Computed values

r2SCAN+rVV10 predicts that a free-standing (101) film of 5 cation layers cut from tetragonal (P42/nmc) Hf0.5Zr0.5O2 (indexed on a 3.6 × 3.6 × 5.2 Å cell, Hf and Zr in alternate planes, 1×2 cell, bare) (remark: not checked against measurements; it may have no barrier to the lower form; only metastable) has a specific surface energy (mean of both faces) of 1.5 J/m², an energy above the bulk monoclinic (P21/c) polymorph of 513.2 meV per cation, an E_rel with respect to the lowest minimum located for this film of 5 meV per cation and a vacuum-level difference ΔE_vac between the two sides (absolute value) of 0.04 eV.